Relaxed structures from a DFT study of the reaction OH* + HCOOH → O2CH* + H2O (surface group's replacement) on hydroxylated anatase TiO2(001), with 4.7 terminal OH per nm²

They can include metastable forms and reference structures, such as a clean host or a free molecule. Learned potentials proposed many of the starting structures, and made any amorphous part.

A slab (CH14O80Ti36), relaxed in r2SCAN+rVV10 with the first 63 atoms held:
131
Lattice="11.3252 0 0 0 11.3252 0 0 0 27.5" pbc="T T F"
H 8.209 0.358 6
H 1.219 0.565 6.51
H 5.074 3.08 6.616
O 7.602 0.597 6.709
H 11.316 2.146 6.725
O 0.296 0.587 6.818
O 3.492 0.589 6.821
H 3.692 1.567 6.768
H 7.426 2.144 6.76
O 11.254 3.138 6.788
O 4.137 3.077 6.883
O 7.269 3.125 6.881
O 0.017 5.879 7.621
O 3.733 5.895 7.627
O 7.56 5.909 7.598
O 11.28 9.149 7.622
O 3.805 9.166 7.598
O 7.571 9.197 7.658
Ti 11.31 4.165 8.206
Ti 3.755 10.856 8.22
Ti 7.536 10.867 8.233
Ti 3.772 4.221 8.28
Ti 7.527 4.213 8.252
Ti 11.322 10.812 8.269
Ti -0.001 7.499 8.414
Ti 3.772 7.538 8.405
Ti 7.549 7.511 8.417
O 5.666 11.151 8.643
O 1.909 3.917 8.657
O 9.411 4.004 8.693
O 9.453 11.131 8.65
O 5.644 4.198 8.778
O 5.663 7.532 8.775
O 9.434 7.519 8.785
O 1.884 7.566 8.78
O 1.871 10.9 8.752
O 3.765 3.738 10.233
O 7.541 3.722 10.218
O 11.323 3.737 10.187
O 7.551 11.246 10.197
O 11.315 11.25 10.237
O 3.781 11.277 10.204
O 3.774 7.502 10.328
O 7.546 7.479 10.333
O 11.324 7.494 10.337
Ti 1.874 3.714 10.639
Ti 9.431 3.734 10.633
Ti 5.655 11.305 10.639
Ti 9.438 11.298 10.65
Ti 5.659 3.75 10.664
Ti 1.887 7.501 10.727
Ti 5.658 7.518 10.728
Ti 9.437 7.509 10.728
Ti 1.89 11.271 10.658
O 1.876 1.839 11.058
O 5.665 1.846 11.059
O 9.434 1.844 11.06
O 1.883 5.615 11.093
O 5.657 5.631 11.125
O 9.435 5.617 11.103
O 1.894 9.389 11.119
O 5.66 9.404 11.093
O 9.427 9.398 11.096
O 5.65 11.288 12.609
O 9.43 11.295 12.636
O 1.866 3.72 12.673
O 5.659 3.726 12.696
O 9.442 3.726 12.679
O 1.892 7.504 12.689
O 5.659 7.521 12.691
O 9.43 7.512 12.683
O 1.886 11.292 12.651
Ti 1.887 9.41 13.038
Ti 5.659 9.412 13.029
Ti 9.428 9.416 13.027
Ti 5.649 1.835 13.084
Ti 1.877 1.85 13.111
Ti 9.424 1.865 13.094
Ti 1.889 5.596 13.11
Ti 5.67 5.597 13.122
Ti 9.435 5.603 13.114
O 3.773 9.422 13.432
O 7.544 9.41 13.426
O 11.321 9.403 13.421
O 3.76 1.843 13.533
O 7.545 1.82 13.506
O 0.005 5.621 13.537
O 3.773 5.619 13.543
O 11.307 1.806 13.551
O 7.552 5.61 13.561
O 5.663 1.456 14.984
O 1.882 9.435 14.984
O 5.657 9.443 14.984
O 9.438 9.412 14.976
O 1.877 1.664 15.077
O 9.401 1.699 15.079
O 1.891 5.871 15.075
O 5.653 5.873 15.073
O 9.456 5.897 15.054
Ti 7.546 9.4 15.35
Ti 11.321 9.415 15.335
Ti 3.772 9.434 15.351
Ti 3.776 1.411 15.511
Ti 7.538 1.388 15.48
Ti 11.308 1.422 15.518
Ti 3.786 6.102 15.505
Ti 7.558 6.072 15.547
Ti 11.32 6.092 15.503
O 0.026 7.776 16.122
O 3.753 7.778 16.12
O 7.545 7.783 16.147
O 7.58 11.051 16.134
O 11.31 11.07 16.117
O 3.741 11.054 16.163
O 4.02 2.483 16.906
O 7.204 2.501 16.908
H 11.099 3.433 16.942
H 3.983 3.488 16.917
O 11.302 4.983 16.939
O 11.252 2.444 17.012
H 7.538 4.052 17.027
O 3.812 5.02 16.975
O 7.601 5.044 16.961
H 6.277 2.476 17.202
H 0.681 4.912 17.625
H 3.167 5.068 17.709
H 0.769 2.318 18.317
O 1.888 4.398 18.745
O 1.39 2.235 19.121
C 2.052 3.327 19.326
H 2.808 3.217 20.111

A slab (CH14O80Ti36), relaxed in r2SCAN+rVV10 with the first 63 atoms held:
131
Lattice="11.3252 0 0 0 11.3252 0 0 0 27.5" pbc="T T F"
H 8.209 0.358 6
H 1.219 0.565 6.51
H 5.074 3.08 6.616
O 7.602 0.597 6.709
H 11.316 2.146 6.725
O 0.296 0.587 6.818
O 3.492 0.589 6.821
H 3.692 1.567 6.768
H 7.426 2.144 6.76
O 11.254 3.138 6.788
O 4.137 3.077 6.883
O 7.269 3.125 6.881
O 0.017 5.879 7.621
O 3.733 5.895 7.627
O 7.56 5.909 7.598
O 11.28 9.149 7.622
O 3.805 9.166 7.598
O 7.571 9.197 7.658
Ti 11.31 4.165 8.206
Ti 3.755 10.856 8.22
Ti 7.536 10.867 8.233
Ti 3.772 4.221 8.28
Ti 7.527 4.213 8.252
Ti 11.322 10.812 8.269
Ti -0.001 7.499 8.414
Ti 3.772 7.538 8.405
Ti 7.549 7.511 8.417
O 5.666 11.151 8.643
O 1.909 3.917 8.657
O 9.411 4.004 8.693
O 9.453 11.131 8.65
O 5.644 4.198 8.778
O 5.663 7.532 8.775
O 9.434 7.519 8.785
O 1.884 7.566 8.78
O 1.871 10.9 8.752
O 3.765 3.738 10.233
O 7.541 3.722 10.218
O 11.323 3.737 10.187
O 7.551 11.246 10.197
O 11.315 11.25 10.237
O 3.781 11.277 10.204
O 3.774 7.502 10.328
O 7.546 7.479 10.333
O 11.324 7.494 10.337
Ti 1.874 3.714 10.639
Ti 9.431 3.734 10.633
Ti 5.655 11.305 10.639
Ti 9.438 11.298 10.65
Ti 5.659 3.75 10.664
Ti 1.887 7.501 10.727
Ti 5.658 7.518 10.728
Ti 9.437 7.509 10.728
Ti 1.89 11.271 10.658
O 1.876 1.839 11.058
O 5.665 1.846 11.059
O 9.434 1.844 11.06
O 1.883 5.615 11.093
O 5.657 5.631 11.125
O 9.435 5.617 11.103
O 1.894 9.389 11.119
O 5.66 9.404 11.093
O 9.427 9.398 11.096
O 5.642 11.284 12.597
O 9.439 11.297 12.636
O 1.867 3.724 12.673
O 5.672 3.723 12.694
O 9.43 3.727 12.68
O 1.886 7.512 12.671
O 5.66 7.518 12.7
O 9.427 7.509 12.69
O 1.886 11.295 12.656
Ti 1.884 9.414 13.041
Ti 5.654 9.407 13.031
Ti 9.432 9.415 13.029
Ti 5.648 1.822 13.076
Ti 1.878 1.859 13.106
Ti 9.435 1.864 13.1
Ti 1.881 5.612 13.096
Ti 5.666 5.584 13.123
Ti 9.437 5.599 13.128
O 3.769 9.422 13.438
O 7.542 9.434 13.424
O 11.32 9.4 13.427
O 7.551 1.825 13.511
O 11.315 1.821 13.548
O 3.764 1.859 13.527
O 3.78 5.619 13.53
O 11.319 5.61 13.544
O 7.542 5.633 13.578
O 5.662 1.351 14.947
O 1.897 6.029 14.989
O 1.879 9.394 14.994
O 5.66 9.449 14.983
O 9.43 9.402 14.973
O 1.887 1.666 15.081
O 9.413 1.676 15.092
O 5.638 5.757 15.124
O 9.446 5.826 15.087
Ti 7.543 9.408 15.343
Ti 11.316 9.399 15.348
Ti 3.769 9.419 15.36
Ti 0.002 1.419 15.525
Ti 3.791 1.395 15.496
Ti 7.535 1.38 15.463
Ti 0.013 6.089 15.517
Ti 3.77 6.086 15.487
Ti 7.552 6.049 15.553
O 7.533 7.748 16.107
O 3.815 7.761 16.121
O 7.592 11.041 16.144
O 11.296 11.063 16.114
O 11.293 7.779 16.153
O 3.727 11.041 16.167
O 4.125 2.509 16.841
O 7.102 2.562 16.793
H 3.857 3.471 16.937
H 0.225 4.031 16.924
O 0.289 5.033 16.92
O 3.408 4.962 16.907
O 0.008 2.498 16.977
H 6.148 2.563 17.016
H 7.511 4.072 17.042
O 7.602 5.069 17.06
H 2.474 4.979 17.182
H 10.653 2.566 17.696
H 8.454 5.352 18.432
O 9.57 3.329 18.692
O 9.083 5.454 19.207
C 9.762 4.345 19.336
H 10.533 4.427 20.113

A slab (CH14O80Ti36), relaxed in r2SCAN+rVV10 with the first 63 atoms held:
131
Lattice="11.3252 0 0 0 11.3252 0 0 0 27.5" pbc="T T F"
H 8.209 0.358 6
H 1.219 0.565 6.51
H 5.074 3.08 6.616
O 7.602 0.597 6.709
H 11.316 2.146 6.725
O 0.296 0.587 6.818
O 3.492 0.589 6.821
H 3.692 1.567 6.768
H 7.426 2.144 6.76
O 11.254 3.138 6.788
O 4.137 3.077 6.883
O 7.269 3.125 6.881
O 0.017 5.879 7.621
O 3.733 5.895 7.627
O 7.56 5.909 7.598
O 11.28 9.149 7.622
O 3.805 9.166 7.598
O 7.571 9.197 7.658
Ti 11.31 4.165 8.206
Ti 3.755 10.856 8.22
Ti 7.536 10.867 8.233
Ti 3.772 4.221 8.28
Ti 7.527 4.213 8.252
Ti 11.322 10.812 8.269
Ti -0.001 7.499 8.414
Ti 3.772 7.538 8.405
Ti 7.549 7.511 8.417
O 5.666 11.151 8.643
O 1.909 3.917 8.657
O 9.411 4.004 8.693
O 9.453 11.131 8.65
O 5.644 4.198 8.778
O 5.663 7.532 8.775
O 9.434 7.519 8.785
O 1.884 7.566 8.78
O 1.871 10.9 8.752
O 3.765 3.738 10.233
O 7.541 3.722 10.218
O 11.323 3.737 10.187
O 7.551 11.246 10.197
O 11.315 11.25 10.237
O 3.781 11.277 10.204
O 3.774 7.502 10.328
O 7.546 7.479 10.333
O 11.324 7.494 10.337
Ti 1.874 3.714 10.639
Ti 9.431 3.734 10.633
Ti 5.655 11.305 10.639
Ti 9.438 11.298 10.65
Ti 5.659 3.75 10.664
Ti 1.887 7.501 10.727
Ti 5.658 7.518 10.728
Ti 9.437 7.509 10.728
Ti 1.89 11.271 10.658
O 1.876 1.839 11.058
O 5.665 1.846 11.059
O 9.434 1.844 11.06
O 1.883 5.615 11.093
O 5.657 5.631 11.125
O 9.435 5.617 11.103
O 1.894 9.389 11.119
O 5.66 9.404 11.093
O 9.427 9.398 11.096
O 5.653 11.286 12.606
O 9.431 11.297 12.638
O 1.871 3.719 12.67
O 5.647 3.727 12.695
O 9.449 3.73 12.682
O 1.898 7.497 12.699
O 5.653 7.518 12.696
O 9.421 7.521 12.664
O 1.881 11.291 12.651
Ti 1.886 9.405 13.04
Ti 5.656 9.411 13.032
Ti 9.426 9.421 13.028
Ti 1.873 1.843 13.113
Ti 5.65 1.832 13.079
Ti 9.432 1.87 13.097
Ti 1.897 5.583 13.115
Ti 5.658 5.593 13.129
Ti 9.427 5.617 13.097
O 3.771 9.432 13.434
O 7.542 9.414 13.432
O 11.318 9.401 13.423
O 3.763 1.84 13.528
O 7.548 1.831 13.503
O 0.009 5.628 13.53
O 7.545 5.598 13.547
O 11.311 1.813 13.555
O 3.767 5.618 13.576
O 5.667 1.426 14.97
O 9.446 6.062 14.981
O 1.88 9.427 14.984
O 5.654 9.434 14.987
O 9.434 9.391 14.979
O 1.883 1.649 15.073
O 9.403 1.696 15.08
O 1.867 5.759 15.126
O 5.672 5.834 15.096
Ti 11.317 9.406 15.339
Ti 3.769 9.425 15.354
Ti 7.543 9.402 15.356
Ti 3.783 1.402 15.497
Ti 7.539 1.389 15.468
Ti 11.314 1.414 15.535
Ti 7.569 6.087 15.52
Ti 11.323 6.091 15.473
Ti 3.788 6.065 15.559
O 0.04 7.761 16.119
O 3.743 7.755 16.111
O 7.584 11.053 16.133
O 11.304 11.053 16.125
O 7.521 7.779 16.155
O 3.74 11.044 16.161
O 4.043 2.505 16.859
O 7.196 2.54 16.867
H 11.119 3.414 16.938
H 4.019 3.51 16.922
O 7.865 5.019 16.909
O 10.919 4.955 16.879
O 11.279 2.426 17.013
H 7.636 4.047 16.97
O 3.858 5.038 17.035
H 6.274 2.519 17.176
H 9.984 5.028 17.153
H 1.893 3.569 17.707
H 3.406 5.129 17.939
C 1.807 3.919 18.743
H 0.433 2.686 18.84
O 2.512 4.801 19.191
O 0.892 3.298 19.452

A slab (CH14O80Ti36), relaxed in r2SCAN+rVV10 with the first 63 atoms held:
131
Lattice="11.3252 0 0 0 11.3252 0 0 0 27.5" pbc="T T F"
H 8.209 0.358 6
H 1.219 0.565 6.51
H 5.074 3.08 6.616
O 7.602 0.597 6.709
H 11.316 2.146 6.725
O 0.296 0.587 6.818
O 3.492 0.589 6.821
H 3.692 1.567 6.768
H 7.426 2.144 6.76
O 11.254 3.138 6.788
O 4.137 3.077 6.883
O 7.269 3.125 6.881
O 0.017 5.879 7.621
O 3.733 5.895 7.627
O 7.56 5.909 7.598
O 11.28 9.149 7.622
O 3.805 9.166 7.598
O 7.571 9.197 7.658
Ti 11.31 4.165 8.206
Ti 3.755 10.856 8.22
Ti 7.536 10.867 8.233
Ti 3.772 4.221 8.28
Ti 7.527 4.213 8.252
Ti 11.322 10.812 8.269
Ti -0.001 7.499 8.414
Ti 3.772 7.538 8.405
Ti 7.549 7.511 8.417
O 9.453 11.131 8.65
O 5.666 11.151 8.643
O 1.91 3.917 8.657
O 9.411 4.004 8.693
O 5.644 4.198 8.778
O 5.663 7.532 8.775
O 9.434 7.519 8.785
O 1.884 7.566 8.78
O 1.871 10.9 8.752
O 3.765 3.738 10.233
O 7.541 3.722 10.218
O 11.323 3.737 10.187
O 7.551 11.246 10.197
O 11.315 11.25 10.237
O 3.781 11.277 10.204
O 3.774 7.502 10.328
O 7.546 7.479 10.333
O 11.324 7.494 10.337
Ti 1.874 3.714 10.639
Ti 9.431 3.734 10.633
Ti 5.655 11.305 10.639
Ti 9.438 11.298 10.65
Ti 5.659 3.75 10.664
Ti 1.887 7.501 10.727
Ti 5.658 7.518 10.728
Ti 9.437 7.51 10.728
Ti 1.89 11.271 10.658
O 1.876 1.839 11.058
O 5.665 1.846 11.06
O 9.434 1.844 11.06
O 1.883 5.615 11.093
O 5.657 5.632 11.125
O 9.435 5.617 11.103
O 1.894 9.389 11.119
O 5.66 9.404 11.093
O 9.427 9.398 11.096
O 5.654 11.29 12.619
O 9.442 11.295 12.637
O 1.879 3.72 12.674
O 5.67 3.723 12.692
O 9.42 3.724 12.678
O 1.879 7.509 12.671
O 5.659 7.517 12.697
O 9.434 7.509 12.686
O 1.879 11.288 12.65
Ti 1.88 9.409 13.038
Ti 5.66 9.413 13.028
Ti 9.435 9.416 13.029
Ti 5.658 1.838 13.091
Ti 1.875 1.851 13.104
Ti 9.434 1.867 13.096
Ti 1.873 5.606 13.096
Ti 5.669 5.592 13.123
Ti 9.432 5.603 13.125
O 3.769 9.4 13.43
O 7.547 9.399 13.42
O 11.321 9.384 13.432
O 3.771 1.822 13.525
O 7.554 1.8 13.52
O 11.313 1.823 13.542
O 3.775 5.614 13.529
O 11.319 5.59 13.541
O 7.539 5.62 13.573
O 5.665 1.564 15.025
O 1.891 6.025 14.993
O 1.884 9.425 14.993
O 9.433 9.445 14.978
O 5.658 9.469 14.975
O 1.889 1.651 15.059
O 9.421 1.718 15.094
O 5.63 5.791 15.111
O 9.447 5.884 15.062
Ti 3.771 9.416 15.342
Ti 7.545 9.406 15.339
Ti 11.318 9.41 15.352
Ti 3.776 1.406 15.498
Ti 7.555 1.408 15.496
Ti 11.316 1.433 15.532
Ti 0.004 6.093 15.514
Ti 3.77 6.088 15.471
Ti 7.555 6.062 15.556
O 3.805 7.77 16.109
O 7.524 7.783 16.123
O 0.001 11.086 16.121
O 3.753 11.066 16.14
O 7.559 11.069 16.121
O 11.306 7.798 16.151
O 3.424 4.941 16.884
O 0.208 5.023 16.899
O 3.888 2.428 16.994
O 0.062 2.483 17.008
O 7.334 2.495 16.969
H 3.766 3.426 16.994
H 0.091 4.03 17.003
O 7.615 5.057 16.987
H 7.604 4.064 17.062
H 2.49 4.975 17.157
H 6.477 2.411 17.412
H 0.526 2.132 17.811
H 3.528 1.732 18.437
O 1.235 1.459 19.149
O 3.479 1.268 19.324
C 2.244 1.103 19.725
H 2.206 0.583 20.691

A slab (CH12O79Ti36), relaxed in r2SCAN+rVV10 with the first 63 atoms held:
128
Lattice="11.3252 0 0 0 11.3252 0 0 0 27.5" pbc="T T F"
H 8.209 0.358 6
H 1.219 0.565 6.51
H 5.074 3.08 6.616
O 7.602 0.597 6.709
H 11.316 2.146 6.725
O 0.296 0.587 6.818
O 3.492 0.589 6.821
H 3.692 1.567 6.768
H 7.426 2.144 6.76
O 11.254 3.138 6.788
O 4.137 3.077 6.883
O 7.269 3.125 6.881
O 0.017 5.879 7.621
O 3.733 5.895 7.627
O 7.56 5.909 7.598
O 11.28 9.149 7.622
O 3.805 9.166 7.598
O 7.571 9.197 7.658
Ti 11.31 4.165 8.206
Ti 3.755 10.856 8.22
Ti 7.536 10.867 8.233
Ti 3.772 4.221 8.28
Ti 7.527 4.213 8.252
Ti 11.322 10.812 8.269
Ti -0.001 7.499 8.414
Ti 3.772 7.538 8.405
Ti 7.549 7.511 8.417
O 5.666 11.151 8.643
O 1.909 3.917 8.657
O 9.411 4.004 8.693
O 9.453 11.131 8.65
O 5.644 4.198 8.778
O 5.663 7.532 8.775
O 9.434 7.519 8.785
O 1.884 7.566 8.78
O 1.871 10.9 8.752
O 3.765 3.738 10.233
O 7.541 3.722 10.218
O 11.323 3.737 10.187
O 7.551 11.246 10.197
O 11.315 11.25 10.237
O 3.781 11.277 10.204
O 3.774 7.502 10.328
O 7.546 7.479 10.333
O 11.324 7.494 10.337
Ti 1.874 3.714 10.639
Ti 9.431 3.734 10.633
Ti 5.655 11.305 10.639
Ti 9.438 11.298 10.65
Ti 5.659 3.75 10.664
Ti 1.887 7.501 10.727
Ti 5.658 7.518 10.728
Ti 9.437 7.509 10.728
Ti 1.89 11.271 10.658
O 1.876 1.839 11.058
O 5.665 1.846 11.059
O 9.434 1.844 11.06
O 1.883 5.615 11.093
O 5.657 5.631 11.125
O 9.435 5.617 11.103
O 1.894 9.389 11.119
O 5.66 9.404 11.093
O 9.427 9.398 11.096
O 5.643 11.303 12.63
O 9.451 11.283 12.599
O 1.885 3.724 12.672
O 5.653 3.729 12.693
O 9.43 3.719 12.683
O 1.869 7.505 12.682
O 5.658 7.525 12.69
O 9.435 7.508 12.697
O 1.892 11.296 12.659
Ti 1.881 9.412 13.039
Ti 5.654 9.419 13.025
Ti 9.442 9.403 13.026
Ti 9.439 1.83 13.069
Ti 1.889 1.865 13.099
Ti 5.665 1.855 13.105
Ti 1.87 5.61 13.121
Ti 5.644 5.608 13.122
Ti 9.433 5.579 13.122
O 3.768 9.399 13.423
O 11.323 9.411 13.432
O 7.549 9.453 13.41
O 0.015 1.837 13.524
O 7.551 1.838 13.499
O 3.766 5.627 13.545
O 7.541 5.657 13.545
O 3.773 1.824 13.557
O 11.298 5.612 13.564
O 9.448 1.351 14.945
O 1.873 5.92 15.037
O 1.888 9.389 14.99
O 5.659 9.415 14.967
O 9.432 9.456 14.977
O 5.682 1.641 15.082
O 1.88 1.718 15.116
O 9.396 5.741 15.119
O 5.664 5.827 15.077
Ti 3.772 9.404 15.34
Ti 7.547 9.421 15.322
Ti 11.32 9.397 15.357
Ti 3.774 1.431 15.524
Ti 7.582 1.359 15.469
Ti 11.318 1.384 15.482
Ti 3.752 6.086 15.527
Ti 7.542 6.053 15.511
Ti 11.316 6.053 15.559
O 7.562 7.736 16.045
O 3.806 7.788 16.143
O 11.27 7.769 16.136
O 0.055 11.045 16.145
O 3.781 11.078 16.103
O 7.493 11.015 16.165
O 7.944 2.477 16.801
O 10.881 2.528 16.84
O 3.848 2.504 17.01
H 9.921 2.572 17.034
H 3.624 4.081 17.024
H 11.306 4.063 17.046
O 0.081 5.05 16.991
O 3.707 5.071 16.959
O 7.303 5.167 17.155
H 7.292 2.861 17.458
H 4.604 2.517 17.618
C 6.411 4.806 18.024
O 6.21 3.635 18.328
H 5.851 5.619 18.503

A slab (CH12O79Ti36), relaxed in r2SCAN+rVV10 with the first 63 atoms held:
128
Lattice="11.3252 0 0 0 11.3252 0 0 0 27.5" pbc="T T F"
H 8.209 0.358 6
H 1.219 0.565 6.51
H 5.074 3.08 6.616
O 7.602 0.597 6.709
H 11.316 2.146 6.725
O 0.296 0.587 6.818
O 3.492 0.589 6.821
H 3.692 1.567 6.768
H 7.426 2.144 6.76
O 11.254 3.138 6.788
O 4.137 3.077 6.883
O 7.269 3.125 6.881
O 0.017 5.879 7.621
O 3.733 5.895 7.627
O 7.56 5.909 7.598
O 11.28 9.149 7.622
O 3.805 9.166 7.598
O 7.571 9.197 7.658
Ti 11.31 4.165 8.206
Ti 3.755 10.856 8.22
Ti 7.536 10.867 8.233
Ti 3.772 4.221 8.28
Ti 7.527 4.213 8.252
Ti 11.322 10.812 8.269
Ti -0.001 7.499 8.414
Ti 3.772 7.538 8.405
Ti 7.549 7.511 8.417
O 5.666 11.151 8.643
O 1.909 3.917 8.657
O 9.411 4.004 8.693
O 9.453 11.131 8.65
O 5.644 4.198 8.778
O 5.663 7.532 8.775
O 9.434 7.519 8.785
O 1.884 7.566 8.78
O 1.871 10.9 8.752
O 3.765 3.738 10.233
O 7.541 3.722 10.218
O 11.323 3.737 10.187
O 7.551 11.246 10.197
O 11.315 11.25 10.237
O 3.781 11.277 10.204
O 3.774 7.502 10.328
O 7.546 7.479 10.333
O 11.324 7.494 10.337
Ti 1.874 3.714 10.639
Ti 9.431 3.734 10.633
Ti 5.655 11.305 10.639
Ti 9.438 11.298 10.65
Ti 5.659 3.75 10.664
Ti 1.887 7.501 10.727
Ti 5.658 7.518 10.728
Ti 9.437 7.509 10.728
Ti 1.89 11.271 10.658
O 1.876 1.839 11.058
O 5.665 1.846 11.059
O 9.434 1.844 11.06
O 1.883 5.615 11.093
O 5.657 5.631 11.125
O 9.435 5.617 11.103
O 1.894 9.389 11.119
O 5.66 9.404 11.093
O 9.427 9.398 11.096
O 5.647 11.302 12.626
O 9.441 11.282 12.6
O 1.885 3.731 12.675
O 5.658 3.734 12.69
O 9.425 3.729 12.681
O 1.869 7.508 12.677
O 5.661 7.521 12.696
O 9.435 7.505 12.697
O 1.887 11.296 12.658
Ti 1.879 9.416 13.039
Ti 5.652 9.42 13.027
Ti 9.437 9.404 13.027
Ti 5.664 1.847 13.112
Ti 9.427 1.83 13.071
Ti 1.889 1.862 13.11
Ti 1.874 5.612 13.106
Ti 5.654 5.596 13.116
Ti 9.436 5.578 13.122
O 3.766 9.432 13.423
O 11.319 9.426 13.433
O 7.547 9.463 13.412
O 11.323 1.848 13.513
O 7.551 1.862 13.503
O 3.778 5.65 13.529
O 3.77 1.847 13.561
O 11.305 5.618 13.564
O 7.54 5.67 13.565
O 9.438 1.334 14.943
O 1.896 5.946 15.024
O 1.883 9.338 14.989
O 5.656 9.397 14.967
O 9.43 9.404 14.979
O 5.691 1.571 15.051
O 1.854 1.659 15.084
O 5.645 5.716 15.128
O 9.417 5.709 15.138
Ti 3.768 9.406 15.343
Ti 7.543 9.406 15.324
Ti 11.319 9.377 15.356
Ti 7.572 1.349 15.485
Ti 3.781 1.416 15.536
Ti 11.31 1.363 15.462
Ti 7.557 6.022 15.532
Ti 3.773 6.073 15.499
Ti 0.007 6.038 15.552
O 7.539 7.707 16.038
O 3.821 7.742 16.117
O 11.277 7.736 16.143
O 0.04 11.018 16.136
O 3.751 11.029 16.131
O 7.509 10.991 16.168
O 7.909 2.461 16.815
O 10.892 2.537 16.809
O 3.839 2.447 16.946
H 9.935 2.577 17.013
H 3.799 3.436 17.049
H 0.053 4.035 17.01
O 0.25 5.014 16.981
O 3.504 5.005 16.983
O 7.401 5.171 17.182
H 2.593 5.034 17.32
H 7.349 2.85 17.56
C 6.616 4.842 18.172
O 6.504 3.702 18.582
H 6.065 5.676 18.629

A slab (CH12O79Ti36), relaxed in r2SCAN+rVV10 with the first 63 atoms held:
128
Lattice="11.3252 0 0 0 11.3252 0 0 0 27.5" pbc="T T F"
H 8.209 0.358 6
H 1.219 0.565 6.51
H 5.074 3.08 6.616
O 7.602 0.597 6.709
H 11.316 2.146 6.725
O 0.296 0.587 6.818
O 3.492 0.589 6.821
H 3.692 1.567 6.768
H 7.426 2.144 6.76
O 11.254 3.138 6.788
O 4.137 3.077 6.883
O 7.269 3.125 6.881
O 0.017 5.879 7.621
O 3.733 5.895 7.627
O 7.56 5.909 7.598
O 11.28 9.149 7.622
O 3.805 9.166 7.598
O 7.571 9.197 7.658
Ti 11.31 4.165 8.206
Ti 3.755 10.856 8.22
Ti 7.536 10.867 8.233
Ti 3.772 4.221 8.28
Ti 7.527 4.213 8.252
Ti 11.322 10.812 8.269
Ti -0.001 7.499 8.414
Ti 3.772 7.538 8.405
Ti 7.549 7.511 8.417
O 5.666 11.151 8.643
O 1.909 3.917 8.657
O 9.411 4.004 8.693
O 9.453 11.131 8.65
O 5.644 4.198 8.778
O 5.663 7.532 8.775
O 9.434 7.519 8.785
O 1.884 7.566 8.78
O 1.871 10.9 8.752
O 3.765 3.738 10.233
O 7.541 3.722 10.218
O 11.323 3.737 10.187
O 7.551 11.246 10.197
O 11.315 11.25 10.237
O 3.781 11.277 10.204
O 3.774 7.502 10.328
O 7.546 7.479 10.333
O 11.324 7.494 10.337
Ti 1.874 3.714 10.639
Ti 9.431 3.734 10.633
Ti 5.655 11.305 10.639
Ti 9.438 11.298 10.65
Ti 5.659 3.75 10.664
Ti 1.887 7.501 10.727
Ti 5.658 7.518 10.728
Ti 9.437 7.509 10.728
Ti 1.89 11.271 10.658
O 1.876 1.839 11.058
O 5.665 1.846 11.059
O 9.434 1.844 11.06
O 1.883 5.615 11.093
O 5.657 5.631 11.125
O 9.435 5.617 11.103
O 1.894 9.389 11.119
O 5.66 9.404 11.093
O 9.427 9.398 11.096
O 5.666 11.29 12.611
O 9.432 11.298 12.639
O 1.869 3.714 12.672
O 5.664 3.72 12.696
O 9.438 3.723 12.677
O 1.891 7.503 12.686
O 5.653 7.519 12.695
O 9.418 7.514 12.676
O 1.887 11.291 12.65
Ti 1.887 9.408 13.034
Ti 5.659 9.411 13.028
Ti 9.425 9.418 13.024
Ti 5.666 1.834 13.087
Ti 1.894 1.852 13.103
Ti 9.439 1.876 13.089
Ti 1.865 5.599 13.114
Ti 5.658 5.594 13.129
Ti 9.43 5.614 13.12
O 3.773 9.413 13.427
O 7.542 9.396 13.424
O 11.319 9.371 13.408
O 3.775 1.823 13.522
O 7.576 1.81 13.528
O 11.316 1.776 13.545
O 3.762 5.607 13.549
O 11.315 5.596 13.529
O 7.532 5.6 13.566
O 5.681 1.494 14.993
O 9.431 5.987 15.027
O 9.432 9.447 14.969
O 1.882 9.467 14.978
O 5.655 9.492 14.982
O 1.887 1.713 15.075
O 9.444 1.801 15.139
O 1.875 5.918 15.057
O 5.63 5.855 15.093
Ti 3.77 9.443 15.344
Ti 7.543 9.426 15.347
Ti 11.317 9.423 15.318
Ti 3.796 1.42 15.505
Ti 7.561 1.429 15.501
Ti 11.321 1.461 15.512
Ti 3.762 6.099 15.502
Ti 7.547 6.097 15.541
Ti 11.301 6.121 15.527
O 0.015 7.839 16.139
O 3.758 7.785 16.102
O 7.515 7.816 16.14
O 7.602 11.09 16.128
O 11.306 11.122 16.06
O 3.733 11.07 16.159
O 4.01 2.473 16.915
O 7.21 2.526 16.936
O 11.277 5.124 16.94
H 3.931 3.472 16.971
H 7.559 4.083 17.037
O 3.671 5.002 16.981
O 7.619 5.072 16.953
O 0.229 2.362 17.148
H 6.29 2.498 17.248
H 0.478 4.611 17.616
H 2.925 5.035 17.597
C 1.14 2.564 18.051
H 1.649 1.666 18.43
O 1.416 3.675 18.482
